We ran RPBE//rev-vdW-DF2 on the dissociation of adsorbed N₂O into NO* and N* on Ru(0001) carrying 0.6 p-cymene per nm² (1.59 nm² cell, cymene: p-cymene) (remark: the clean surface's value is doubtful; the clean surface's cell may differ in width) and found that its transition-state destabilization relative to the clean surface, both energies referenced to the gas (positive = less stable) is -0.03 eV.